Calculations on CoCu (P-6m2) (at 2 GPa) with WC (remark: doubtful: it includes the strain energy of another functional's geometry) yield an enthalpy relative to the P3m1 structure of 93.78 meV/atom.